surface reaction CH3CH2OH_ads → CH2CH2OH_ads + H_ads on Ru(0001) with 9.8 × 10¹⁴ cm⁻² of preadsorbed CO, 1.02 nm² cell by harmonic transition-state theory on rev-vdW-DF2 (remark: this method missed its lab check on clean surfaces' barriers; any barrier to entering the layer is left out) → log10 of the reactive uptake coefficient at 300 °C, excluding site blocking by the layer -4.6
reaction Rh(C2H4)2(acac)* → Rh(CH3C(O)CHC(CH2)O)(C2H4)2* + H* on Rh(111) precovered with 11.4 Al per nm², 1.57 nm² cell, acac: acetylacetonate by harmonic transition-state theory on rev-vdW-DF2 (remark: this method missed its lab check on clean surfaces' barriers; the layer has a lower arrangement that the search missed; the barrier may be far too high, as the path may not begin at the reactant's lowest pose; the surface itself rearranges; the search may have missed a lower arrangement of the layer; may be too fast, as any rise to the separated fragments isn't counted) → log10 of the reactive sticking coefficient at 300 °C 0.0
reaction Pt(CH3)3(Cp)* → Pt(cyclo[CCHCHCHCH])(CH3)3* + H* on Si-terminated PtSi(011) (axes b < a < c) precovered with 5.7 I per nm², 1.58 nm² cell by harmonic transition-state theory on optB88-vdW//rev-vdW-DF2 (remark: the same calculation in rev-vdW-DF2 missed its lab check on clean surfaces' barriers; the layer rearranges into a higher form than its reference, and a lower one may exist; may be too fast, as any rise to the separated fragments isn't counted) → log10 of the reactive uptake coefficient at 300 °C, excluding site blocking by the layer -17.3
reaction Mo(CH2CHCH2)Cp(CO)2* → Mo(CH2CHCH2)Cp(CO)* + CO* on Mo(321) precovered with 10.8 O per nm², 1.67 nm² cell by harmonic transition-state theory on rev-vdW-DF2 (remark: this method missed its lab check on clean surfaces' barriers; the barrier may be far too high, as the path may not begin at the reactant's lowest pose; the saddle has no imaginary mode on a rigid slab; may be too fast, as any rise to the separated fragments isn't counted) → log10 of the reactive uptake coefficient at 300 °C, excluding site blocking by the layer -12.0
decomposition of Ni(CH2CHCH2)2* to Ni(CH2CHCH2)(CH2CHCH)* + H* over Al/Ni-terminated NiAl(110) in the presence of coadsorbed CH2CHCH2 (2.1 nm⁻²), 0.94 nm² cell by harmonic transition-state theory on RPBE//rev-vdW-DF2 (remark: any barrier to entering the layer is left out; may be too fast, as any rise to the separated fragments isn't counted) → log10 of the reactive uptake coefficient at 300 °C, excluding site blocking by the layer -17.1
the reaction Ir(CH2CHCH2)3* → Ir(CH2CHCH2)2(CH2CCH2)* + H* on Ir(111) precovered with 5.0 CH3C per nm², 1.61 nm² cell by harmonic transition-state theory on RPBE//rev-vdW-DF2 (remark: the barrier may be too low, as DFT didn't follow the whole path; any barrier to entering the layer is left out) → log10 of the reactive uptake coefficient at 300 °C, excluding site blocking by the layer -22.0
the reaction Al(CH3)2Cl* → Al(CH3)Cl* + CH3* on Al-terminated RuAl(100) precovered with 6.5 CH3 per nm², 1.07 nm² cell by harmonic transition-state theory on rev-vdW-DF2 (remark: this method missed its lab check on clean surfaces' barriers; the saddle has no imaginary mode on a rigid slab; the layer rearranges into a higher form than its reference, and a lower one may exist; may be too fast, as any rise to the separated fragments isn't counted) → log10 of the reactive uptake coefficient at 300 °C, excluding site blocking by the layer -14.8
decomposition of ScI3* to ScI2* + I* over Al/Sc-terminated Al3Sc(111) in the presence of coadsorbed CH3CH(CH2)CH3 (3.4 nm⁻²), 1.16 nm² cell by harmonic transition-state theory on RPBE//rev-vdW-DF2 (remark: the barrier may be too high, as the path starts above the reactants' lowest state; the saddle has no imaginary mode on a rigid slab; the layer rearranges into a higher form than its reference, and a lower one may exist; any barrier to entering the layer is left out; may be too fast, as any rise to the separated fragments isn't counted) → log10 of the reactive uptake coefficient at 300 °C, excluding site blocking by the layer -23.5
elementary step TaBr5* → TaBr4* + Br* on the Si termination of TaSi2(10-12) at 7.9 nm⁻² Cl precoverage, 1.53 nm² cell by harmonic transition-state theory on optB88-vdW//rev-vdW-DF2 (remark: the same calculation in rev-vdW-DF2 missed its lab check on clean surfaces' barriers; the surface itself rearranges; counts from the reactant's rearranged layer; the top may be too high, as its layer is in a higher form than the reactant's; may include a further rebuilding of the surface; may be too fast, as any rise to the separated fragments isn't counted) → log10 of the reactive uptake coefficient at 300 °C, excluding site blocking by the layer -9.0
cleavage of Si2Cl6* to 2 SiCl3* on Si-terminated tetragonal MoSi2(112) at 9.7 nm⁻² O precoverage, 1.24 nm² cell by harmonic transition-state theory on RPBE//rev-vdW-DF2 (remark: the surface itself rearranges; counts from the reactant's rearranged layer; the top may be too high, as its layer is in a higher form than the reactant's; the search may have missed a lower arrangement of the layer; may include a further rebuilding of the surface; a lower path may have been missed; only an estimate, as no saddle converged; may be too fast, as any rise to the separated fragments isn't counted) → log10 of the reactive uptake coefficient at 300 °C, excluding site blocking by the layer -32.2
the reaction Ti(N(CH3)2)2Cl2* → Ti(N(CH3)2)2Cl* + Cl* on Al-terminated γ-TiAl(110) precovered with 6.6 H per nm², 1.37 nm² cell by harmonic transition-state theory on RPBE//rev-vdW-DF2 (remark: counts from the reactant's rearranged layer; may be too fast, as any rise to the separated fragments isn't counted) → log10 of the reactive uptake coefficient at 300 °C, excluding site blocking by the layer -7.0
the reaction Co(CO)3(NO)* → Co(CO)2(NO)* + CO* on Al/Co-terminated CoAl(110) precovered with 4.4 CO per nm², 0.91 nm² cell by harmonic transition-state theory on rev-vdW-DF2 (remark: this method missed its lab check on clean surfaces' barriers; no saddle was found on the path; may be too fast, as any rise to the separated fragments isn't counted) → log10 of the reactive uptake coefficient at 300 °C, excluding site blocking by the layer 0.0
the reaction CoCp(CO)2* → CoCp(CO)* + CO* on Si-terminated CoSi2(111) precovered with 6.1 Co per nm², 1.49 nm² cell by harmonic transition-state theory on RPBE//rev-vdW-DF2 (remark: may be too fast, as any rise to the separated fragments isn't counted) → log10 of the reactive sticking coefficient at 300 °C 0.0
reaction Al(N(CH3)2)3* → Al(N(CH3)2)2* + N(CH3)2* on Al-terminated θ-CuAl2(001) precovered with 15.9 Al per nm², 1.83 nm² cell by harmonic transition-state theory on r2SCAN+rVV10//rev-vdW-DF2 (remark: the same calculation in rev-vdW-DF2 missed its lab check on clean surfaces' barriers; the surface itself rearranges; may be too fast, as any rise to the separated fragments isn't counted) → log10 of the reactive sticking coefficient at 300 °C 0.0
decomposition of Co(CH2CHCH2)(CO)3* to Co(CH2CHCH)(CO)3* + H* over Co/Si-terminated CoSi(100) in the presence of coadsorbed CH2CHCH2 (2.6 nm⁻²), 1.56 nm² cell by harmonic transition-state theory on RPBE//rev-vdW-DF2 (remark: any barrier to entering the layer is left out; may be too fast, as any rise to the separated fragments isn't counted) → log10 of the reactive uptake coefficient at 300 °C, excluding site blocking by the layer -19.3
reaction Ni(CH2CHCH2)(Cp)* → Ni(CH2CHCH)(Cp)* + H* on Ni/Si-terminated NiSi(111) precovered with 5.2 Cl per nm², 1.16 nm² cell by harmonic transition-state theory on rev-vdW-DF2 (remark: this method missed its lab check on clean surfaces' barriers; the layer rearranges into a higher form than its reference, and a lower one may exist; the search may have missed a lower arrangement of the layer; the barrier may be too low, as DFT didn't follow the whole path; any barrier to entering the layer is left out; may be too fast, as any rise to the separated fragments isn't counted) → log10 of the reactive uptake coefficient at 300 °C, excluding site blocking by the layer -4.7